Simulation summary

triclinic C10H18Br2N4S2Sn [P-1, #2], under 0.5 GPa pressure by rVV10 (remark: without LO-TO splitting) -> highest optical phonon frequency at Γ 3308 cm-1
monoclinic LuScGe2O7 [C2, #5] by MACE-MPA-0+D3(BJ) (machine-learned potential) -> incompressibility 143 GPa
PtCu6Al [P-6m2], on the lattice of PtCu6In by DFT (r2SCAN) -> calculated band gap 0.0 eV
trigonal In5AlP4Sb2 [P3m1, #156] by r2SCAN+SOC -> formation energy from the elements -0.3 eV atom⁻¹